Simulation summary

Calculations on interstitial H near SiO2 on the (0001)/(000-1) faces of 4H-SiC, model 3 (d = 3.1 Å into a-SiO2, interface 1 (4H-SiC Si face, (0001)), 1O bonded at charge +1, 1Si bonded at charge -1) with r2SCAN (remark: one site in one model; shallow levels aren't counted; its depth differs with its charge) yield an equilibrium charge state for E_F = E_VBM of 4H-SiC of 1 e and a stable charge state at the CBM of 4H-SiC of -1 e.